At the DFT-PBE level, Sn3SO6 [Cmcm] (under 2 GPa pressure) (remark: doubtful) shows a directional harmonic mean hole mass ⟨1/mh*⟩⁻¹ of 4.348 mₑ.

According to DFT (r2SCAN), NbTa3Si4 [Pmmm] has a formation energy per atom of -0.26 eV/atom.

According to DFT-PBE, LaY5O9 [Cm] (under biaxial strain of +0.8% in the (001) plane) has a V/N of 14.6 Å³/atom.

At the DFT-PBE level, ordered Ge0.25Sn0.75O2 [Cmmm] shows a calculated density of 6.490 g/cm³, a mean nearest-neighbor separation of 1.996 Å, an a-axis length of 6.695 Å, a unit-cell edge length b of 6.725 Å, a c of 6.328 Å and a mean distance between the tin site and the 6 closest atoms of 2.085 Å.

According to RPBE, Li2O [Pn-3m] has a wavenumber of the lowest-lying optical phonon at the Brillouin zone centre (negative if imaginary) of 46.67 cm^-1.

According to PET-MAD-S 1.6 (machine-learned potential), In2GaP3 [I-4m2] (remark: without LO-TO splitting) has a highest phonon wavenumber at q = 0 (without LO–TO splitting) of 345 cm^-1.

At the DFT-PBE level, Co2PbBi3 [Pnnm] shows a V/N of 23.9 Å³/atom.

At the DFT-PBE level, SnGe3S2Se2 [Pm] ([010] axis strained uniaxially by +2.4%) shows a calculated bandgap energy of 0.81 eV.